First-principles data

- anatase TiO₂ in I4₁/amd: HSE calculated energy band gap 3.61 eV [measured: band gap 3.15 eV (anatase)]
- AuTa in P4/nmm, 2:2 superlattice: r²SCAN mean atomic volume 17.5 A^3/atom
- Ti₂As in P4/nmm, in the Sc₂As lattice: r²SCAN (remark: without LO-TO splitting) highest-frequency Γ mode without LO–TO splitting 269 cm-1
- Cu₃RbSe₂ in P3̄m1: GGA-PBEsol zero-frequency electronic refractive index (directional average) 2.453
- Ti₃S₂Se₄ in P3m1, biaxial ε_∥ = -0.5%, (0001) plane: r²SCAN+D3(BJ) mean atomic volume 20.8 A^3/atom
- TiAg₂Na₂S₄ in C222: GGA-PBEsol formation energy from the elements -0.87 eV/atom
- BaCaAu4Si4 in Cmmm: MACE-MPA-0 (machine-learned potential) (remark: without LO-TO splitting) highest-frequency Γ mode without LO–TO splitting 357 cm-1
- Sn₂AlNaO₆ in R3: SCAN formation energy from the elements -2.23 eV/atom
- GaCuPdBa in R3m, biaxial ε_∥ = +1.5%, (0001) plane: r²SCAN density of states within about 0.2 eV of the Fermi energy 0.570 states/eV per atom, Fermi-surface average of v_F 5.306 10⁵ m/s, energy relative to the unstrained structure 5.008 meV/atom, mean in-plane normal stress in the tension-positive convention 2.336 GPa
- AlGa₂N₂Sb in P3m1: HSE calculated energy band gap 0.00 eV
- Bi₂LuLa₅O₆ in Cm: GGA-PBEsol (remark: doubtful: the gap is so narrow that the bands may be inverted) directionally averaged hole effective mass (harmonic mean) 0.327 mₑ
- V2TiReS8 in Pmm2: vdW-DF2 density of states within about 0.4 eV of the Fermi energy 0.288 states/eV per atom, spin polarization around the Fermi energy 41.74 %, maximum local spin moment 0.887 Bohr magnetons
- GaSF in R3m, P = 8 GPa: BLYP+D3(BJ) mean atomic volume 16.8 A^3/atom
- Mo₄W₃Nb₂ in P3̄m1, biaxial ε_∥ = +1%, (0001) plane: PET-MAD-S 1.6 (machine-learned potential) lowest ω_opt(Γ) (< 0 if imaginary) 99.97 cm-1
- SrS2 in C2/c, on the lattice of CaS2: r²SCAN direction-averaged optical dielectric constant 5.706, zero-frequency electronic refractive index (directional average) 2.389
- WV3C4 in Pmm2: MACE-MPA-0 (machine-learned potential) mean atomic volume 9.6 A^3/atom
- Ca₂SrTe₂Se in C2/m: optB88-vdW (remark: doubtful: it includes the strain energy of another functional's geometry) formation energy from the elements -1.88 eV/atom
- Cd₃ZnRu₂Ti₆ in I4mm: r²SCAN incompressibility 133 GPa
- InGaAl3As5 in R3m: GGA-PBEsol aggregate shear-wave velocity V_S 2.876 km/s, Debye temperature from elastic constants 331.1 K
- Sn₂HgMgAs₃P in P1: r²SCAN formation energy from the elements -0.23 eV/atom
- Al₄Fe₅Si in P4/mmm: optB88-vdW formation energy from the elements -0.40 eV/atom
- PtBaCs₂O₄ in I4̄m2: r²SCAN formation energy from the elements -1.46 eV/atom
- PbSnHgMgP₄ in I4̄: PET-MAD-S 1.6 (machine-learned potential) Debye temperature from elastic constants 238.7 K
- Mo₄NbW in P3̄m1: HSE formation energy from the elements -0.05 eV/atom